Computed values

amorphous multicomponent oxide with In, Ga and Zn cations in a mole ratio of 2:3:1, O atom (bonded to 3 In and 1 Zn at 1.98 to 2.24 Å), non-defective cell, melt-quench realization 3 / LAK on r2SCAN geometries (remark: such values missed their lab check; a learned potential made the glass) / electric quadrupole coupling constant C_Q of the O-17 nucleus: 2.27 MHz
amorphous Ga-Zn-O with Ga:Zn = 5:1, O atom (bonded to 3 Ga; 2.70 Å from the defect) at an O vacancy holding one H (charge +1; as H on metal; the missing O was bonded to 2 Ga and 1 Zn; nearest metals Ga at 2.0 Å, Ga at 2.0 Å, Zn at 2.6 Å, Ga at 3.1 Å and Ga at 3.3 Å) / HSE06 on r2SCAN geometries (remark: such values missed their lab check; a learned potential made the glass) / electric quadrupole coupling constant C_Q of the O-17 nucleus: 5.00 MHz
amorphous In-Zn-O with In:Zn = 2:1, O atom (bonded to 3 In and 1 Zn; 3.69 Å from the defect) at interstitial H (charge +1; as a hydroxyl; nearest metals In at 2.6 Å, In at 2.6 Å, In at 2.9 Å, In at 3.4 Å and In at 3.5 Å) / HSE06 on r2SCAN geometries (remark: such values missed their lab check; a learned potential made the glass) / electric quadrupole coupling constant C_Q of the O-17 nucleus: -1.63 MHz
amorphous In-Ga-Zn oxide (In:Ga:Zn = 1:4:1), O atom (bonded to 3 Ga; 2.63 Å from the defect) at an O vacancy holding one H (charge -1; as H on metal; the missing O was bonded to 2 Ga and 1 Zn; nearest metals Zn at 1.6 Å, Ga at 1.7 Å, Ga at 1.9 Å, Ga at 3.2 Å and Ga at 3.2 Å) / LAK on r2SCAN geometries (remark: such values missed their lab check; a learned potential made the glass; metals trap two of the electrons, and in HSE06 such forms are almost never as stable as charge +1) / electric quadrupole coupling constant C_Q of the O-17 nucleus: 5.75 MHz
amorphous Ga-Zn-O with Ga:Zn = 2:1, O atom (bonded to 2 Ga and 1 Zn; 3.35 Å from the defect) at an O vacancy (charge 0; the missing O was bonded to 2 Ga and 1 Zn; nearest metals Ga at 1.5 Å, Ga at 1.6 Å, Zn at 2.4 Å, Zn at 3.1 Å and Ga at 3.2 Å) / r²SCAN (remark: such values missed their lab check; a learned potential made the glass; the sign means little, as η is near 1) / electric quadrupole coupling constant C_Q of the O-17 nucleus: 5.42 MHz / EFG asymmetry parameter η: 0.90
amorphous In-Ga oxide (In:Ga = 1:1), O atom (bonded to 3 In and 1 Ga; 3.75 Å from the defect) at an O vacancy with one H 3.4 Å away (charge -1; as H on metal; the missing O was bonded to 3 In and 1 Ga; the metals nearest to the vacant site are In at 1.5 Å, In at 2.0 Å, Ga at 2.2 Å, In at 3.3 Å and Ga at 3.6 Å) / LAK on r2SCAN geometries (remark: such values missed their lab check; a learned potential made the glass; metals trap two of the electrons, and in HSE06 such forms are almost never as stable as charge +1; the sign means little, as η is near 1) / electric quadrupole coupling constant C_Q of the O-17 nucleus: -1.47 MHz
amorphous In-Ga-O with In:Ga = 3:1, O atom (bonded to 3 In and 1 Ga; 3.88 Å from the defect) at interstitial H (charge -1; as a hydroxyl; nearest metals Ga at 2.4 Å, In at 2.4 Å, In at 2.5 Å, In at 2.7 Å and In at 3.5 Å) / LAK on r2SCAN geometries (remark: such values missed their lab check; a learned potential made the glass; metals trap two of the electrons, and in HSE06 such forms are almost never as stable as charge +1; includes a lasting rearrangement of the glass) / electric quadrupole coupling constant C_Q of the O-17 nucleus: -2.64 MHz
amorphous form of Ga2O3, O atom (bonded to 3 Ga; 3.32 Å from the defect) at an O vacancy with one H 3.0 Å away (charge -1; as H on metal; the missing O was bonded to 3 Ga; the metals nearest to the vacant site are Ga at 1.5 Å, Ga at 1.8 Å, Ga at 2.3 Å, Ga at 3.2 Å and Ga at 3.5 Å) / r²SCAN (remark: such values missed their lab check; a learned potential made the glass; metals trap two of the electrons) / electric quadrupole coupling constant C_Q of the O-17 nucleus: 5.35 MHz / EFG asymmetry parameter η: 0.05
amorphous Ga-Zn oxide (Ga:Zn = 1:1), O atom (bonded to 2 Ga and 2 Zn at 1.87 to 2.21 Å), defect-free, quenched sample 8 / LAK on r2SCAN geometries (remark: such values missed their lab check; a learned potential made the glass; the sign means little, as η is near 1) / electric quadrupole coupling constant C_Q of the O-17 nucleus: 1.99 MHz
amorphous In-Zn oxide (In:Zn = 1:5), O atom (bonded to 1 In and 3 Zn at 2.02 to 2.23 Å), defect-free, quenched sample 3 / r2SCAN with semicore states (remark: such values missed their lab check; a learned potential made the glass) / electric quadrupole coupling constant C_Q of the O-17 nucleus: 2.62 MHz
amorphous In-Ga-O with In:Ga = 1:2, O atom (bonded to 3 Ga; to 1 In and 3 Ga without the defect; 2.57 Å from the defect) at interstitial H (charge -1; as H on metal; nearest metals Ga at 1.6 Å, In at 2.1 Å, Ga at 2.8 Å, Ga at 2.8 Å and Ga at 2.8 Å) / HSE06 on r2SCAN geometries (remark: such values missed their lab check; a learned potential made the glass; usually not the lowest form at this charge) / electric quadrupole coupling constant C_Q of the O-17 nucleus: 4.28 MHz